Simulation summary

Q: What does harmonic transition-state theory on RPBE//rev-vdW-DF2 give for the reaction cyclo[CCCCHCHCH]* → CCHCHCHCC* on Si/Ti-terminated C54-TiSi2(131) (axes a < b < c)?
A: The log10(k1/s⁻¹), forward step, T = 200 °C is -1.7, the log10(k1/s⁻¹), forward step, T = 300 °C is 0.8, the log10(k1/s⁻¹), forward step, T = 400 °C is 2.6 and the log10 of the reverse rate constant in s⁻¹ at 300 °C is 2.0.

Q: What does r2SCAN on HSE06 geometries give for Hf on Al's site next to Ti on Al's site in wurtzite AlN in P63mc (charge 0, spin 1, about C1 symmetry, nucleus: N with 2 Al at 1.82 to 1.85 Å, 1 Hf at 2.02 Å and 1 Ti at 2.02 Å, 2.02 Å from the atom with the most spin) (remark: the sign means little, as η is near 1)?
A: The quadrupolar coupling constant CQ for nitrogen-14 is 0.55 MHz.

Q: What does ωB97M-V/C-PCM//B3LYP-D4 give for Zn–O scission by HF2⁻(aq) in a cluster model of In, Ga, Zn or Sn oxide such as IGZO or ITO (Zn(OH)(H2O)2–OGa(OH)2(H2O)) (1 M etchant, 3 more waters treated explicitly, bond from the metal to the incoming group forms first) (remark: this method missed its lab check; another path, with a much lower barrier, may be taken instead; rough, as its top isn't a saddle; the metal has fewer neighbors than in many solids, so may react far more easily than its film; the metal may hold too few waters; ωB97M-V's barriers on metals are below measured ones; forms with a further bridge, which can be much lower, were left out)?
A: The Gibbs free energy barrier at 25 °C (largest rise from the reactants or any preceding minimum) is 23.4 kJ/mol and the common logarithm of the transition-state theory (TST) rate per bond per second in 1 molar etchant at 25 °C is 8.7.

Q: What does one-shot HSE06 on r2SCAN+rVV10 orbitals and geometries give for a freestanding HfO2 membrane with (001) faces and 5 cation layers, derived from the antipolar orthorhombic Pbca polymorph (indexed with a = 10.0 Å, b = 5.2 Å, c = 5.0 Å, no adsorbates) (remark: not checked against measurements; it may have no barrier to the lower form; only metastable)?
A: The surface energy (mean of both faces) is 1.8 J/m2 and the total energy relative to the bulk m-phase (P21/c) is 628.4 meV per cation.

Q: What does r²SCAN give for a Zn atom (neighbours O at 1.93, 1.95 and 2.07 Å; H at 1.68 Å; nearest metal Ga at 3.03 Å; 1.68 Å from the defect) at an O vacancy holding one H (charge -1; as H on metal; the missing O was bonded to 2 In, 1 Ga and 1 Zn; nearest metals In at 1.7 Å, Ga at 1.8 Å, Zn at 2.3 Å, In at 2.5 Å and Zn at 3.8 Å) in a-InGaZnO (In:Ga:Zn = 4:1:1) (remark: such values missed their lab check; a learned potential made the glass; metals trap two of the electrons, and in HSE06 such forms are almost never as stable as charge +1)?
A: The C_Q(⁶⁷Zn) is -22.3 MHz and the asymmetry ηQ of the quadrupole coupling tensor is 0.29.

Q: What does PBEsol on HSE06 geometries give for Al on Si's site next to Zr on Si's site in alpha-quartz SiO2 in P3221 (charge 0, spin 1/2, about C1 symmetry, nucleus: O with 1 Si at 1.61 Å and 1 Al at 1.73 Å, 2.39 Å from the atom with the most spin) (remark: HSE06, which gave the structure, may spread the hole too far)?
A: The isotropic ¹⁷O HFCC is -19.7 MHz, the anisotropic part b of the ¹⁷O hyperfine interaction (A∥ = a_iso + 2b) is -44.2 MHz, the ¹⁷O CQ is 3.71 MHz and the Voronoi spin population of the atom is 0.279 electrons.

Q: What does r²SCAN give for Rh diffusion by exchange with a vacancy in RuTi in No. 221 (substituting for Ru, as a complex with a vacant Ru site) (remark: not checked against measurements)?
A: The solute–vacancy binding enthalpy at 0 K (positive when the pair is bound) is 0.14 eV.

Q: What does PBEsol ΔSCF on r2SCAN+rVV10 geometries give for an N atom (in Cl5H5HfN3Si2; bonded to 2 H, Si and Hf; donating an H bond to Cl) of the adsorbed product of the step Hf-N-H* + Si2Cl6 → Hf-N-Si(SiCl3)Cl2* + HCl (earlier: HfCl4 binds at N-H and loses Cl as HCl, then NH3 replaces the grafted group's Cl with NH2, releasing HCl (three times); SiCl3 = trichlorosilyl) on β-Si3N4(0001) with 6.0 NH2 and 6.0 NH per nm² (coverage 0.67 per nm²) (remark: its lab check passed, but had no case like this; the product may have lower forms)?
A: The N 1s binding energy (referenced to the vacuum level of the adsorbate-free surface, calibrated to one measured line) is 402.06 eV and the XPS chemical shift of N 1s from the substrate component is 1.51 eV.

Task: estimate the DD-r2SCAN result for the W_Hf–H_i center in ordered Hf0.5Zr0.5O2 in No. 7 (total spin moment of 2 μB in the +1 charge state and 1 μB in the 0 charge state, with a metastable structure in the 0 charge state) (remark: a lower electronic state was found; such values missed their lab check).
Answer: relaxation energy in charge state +1, from the equilibrium geometry of charge state 0 1.38 eV, Huang–Rhys S of the final charge state +1 after a vertical transition at the geometry of charge state 0 41, effective phonon frequency ħΩ for charge state +1 in the +1/0 configuration coordinate diagram 29 meV, relaxation energy in charge state 0, from the equilibrium geometry of charge state +1 0.90 eV, Huang–Rhys S of the final charge state 0 after a vertical transition at the geometry of charge state +1 32 and effective phonon frequency ħΩ for charge state 0 in the +1/0 configuration coordinate diagram 22 meV

Task: estimate the HSE06 on r2SCAN geometries result for substitutional V on the Si site at the (111) intrinsic stacking fault in Si (silicon) in No. 227 (net charge +1 e) (remark: not checked against measurements; the charge may not stay on the guest; the cell has no gap, so the charge may not stay on the guest).
Answer: segregation energy at the site closest to the fault plane (negative = bound) 0.008 eV and segregation energy at the lowest-energy site near the fault (negative = bound) -0.002 eV

Q: What does rev-vdW-DF2 give for an ordered monolayer of the phosphonic acid C11H25O4P (R-PO(OH)2 → RPO3H* + ½ H2, R = 11-hydroxyundecyl) on bare (100)-oriented TiN surface (2-molecule cell, 4.48 molecules/nm²) (remark: this kind of calculation missed its lab check)?
A: The adlayer thickness from the outermost atom of the uncoated surface to that of the adsorbates, disregarding hydrogen is 15.0 Å.

Task: estimate the optB88-vdW//rev-vdW-DF2 result for the reaction Ir(cod)(Cp)* → Ir(cyclo[CCH2CH2CHCHCH2CH2CH])(Cp)* + H* on Ir(111) precovered with 5.6 NH per nm² (1.61 nm² cell, cod: 1,5-cyclooctadiene) (remark: the same calculation in rev-vdW-DF2 missed its lab check on clean surfaces' barriers; the layer has a lower arrangement that the search missed; the layer rearranges into a higher form than its reference, and a lower one may exist; the search may have missed a lower arrangement of the layer; it binds differently on the clean surface).
Answer: transition-state destabilization relative to the clean surface, both energies referenced to the gas (positive = less stable) 0.85 eV

Task: estimate the PBEsol ΔSCF on HSE06 geometries result for a Si atom (bonded to 1 H at 1.48 Å, 2 Si at 2.32 to 2.33 Å and 1 Ge at 2.38 Å; bonded to the added H; 1.6 Å into the Si0.75Ge0.25 from the Si0.75Ge0.25/SiO2 interface at the channel's upper face) at a Si vacancy with added 3 H (charge 0; spin moment 1 μB; 2.9 Å into the Si0.75Ge0.25 from the Si0.75Ge0.25/SiO2 interface at the channel's upper face) in a stack of HfO2/SiO2 on Si0.75Ge0.25(001) pseudomorphically strained to Si (remark: atoms' shifts narrowly missed their lab check; one small model of the interface; the alloy is an ordered stand-in; the frozen core made Si's shifts 12% too large in test molecules).
Answer: Si 2p core-level shift in the initial-state approximation, relative to the average for atoms inside the Si0.75Ge0.25 in the absence of the defect -0.41 eV and screening part of ΔBE(Si 2p) vs. avg. BE inside defect-free Si0.75Ge0.25 0.25 eV

Q: What does transition-state theory on r2SCAN+rVV10 give for one adsorbed ruthenium atom at a step with a triangular microfacet (B type) on the (111) surface of silver (remark: this method missed its lab check on barriers; the adatom is metastable, as it's lower once it enters or rearranges the surface)?
A: The per-path rate constant for interlayer hopping down the step at 25 °C is 94 s⁻¹, the per-path rate constant for interlayer hopping down the step at 100 °C is 11000 s⁻¹, the per-path rate constant for interlayer hopping down the step at 250 °C is 2.5e+06 s⁻¹ and the per-path rate constant for interlayer hopping down the step at 400 °C is 5.1e+07 s⁻¹.

Q: What does r²SCAN give for an O atom (bonded to 1 Ga and 2 Zn; 3.11 Å from the defect) at an O vacancy (charge 0; the missing O was bonded to 1 Ga and 2 Zn; nearest metals Zn at 1.6 Å, Zn at 1.6 Å, Ga at 1.6 Å, Zn at 3.3 Å and Zn at 3.4 Å) in non-crystalline Ga-Zn oxide of metal composition Ga:Zn = 1:2 (remark: such values missed their lab check; a learned potential made the glass; the sign means little, as η is near 1)?
A: The ¹⁷O quadrupolar coupling constant C_Q is -3.78 MHz and the asymmetry ηQ of the quadrupole coupling tensor is 0.91.

Q: What does PBEsol on HSE06 geometries give for a Sr_Ga center in wurtzite gallium nitride (charge 0, spin 1/2, about Cs symmetry, nucleus: N with 3 Ga at 1.96 to 1.98 Å and 1 Sr at 2.32 Å, with the most spin)?
A: The ¹⁴N isotropic hyperfine coupling constant is 16.9 MHz, the ¹⁴N anisotropic hyperfine constant b (A∥ = a + 2b) is 23.6 MHz, the quadrupolar coupling constant CQ for nitrogen-14 is 1.19 MHz and the Voronoi spin population of the atom is 0.504 electrons.